Task: estimate the LDA result for Hf3InN4 [Pm-3m] (remark: doubtful: it includes the strain energy of another functional's geometry).
Answer: E_f -1.7 eV per atom

Task: estimate the rVV10 result for ordered Sn0.5Ge0.5Se2 [P-3m1].
Answer: calculated electronic band gap 0.0 eV

Q: What does SevenNet-l3i5 (machine-learned potential) give for Pb2TiSiO6 [P4/mmm]?
A: The volume is 11 Å3/atom.

Task: estimate the PBEsol result for TiBiO3 [Pm-3m].
Answer: frequency of the lowest Γ-point optical mode (negative values denote imaginary frequencies) -82.52 cm-1

Task: estimate the LAK result for Mg2CdPb [F-43m] (fixed Li2CdPb cell).
Answer: density of states N(E) averaged over approximately EF ± 0.2 eV 0.331 states/eV per atom

Q: What does PBE+D3(BJ) give for ordered SnSSe0.5Te0.5 [P3m1] ((0001) in-plane biaxial strain of -0.75%)?
A: The out-of-plane strain ε⊥ for the (0001) orientation is 0.639 %.

Q: What does PBEsol give for TiNbAlC [P-6m2] (under uniaxial strain of +1% in the [0001] direction)?
A: The volume is 14 Å3/atom.

Q: What does PBEsol give for Lu2AsBi [R-3m] (fixed Lu2PBi cell)?
A: The calculated electronic band gap is 0.0 eV.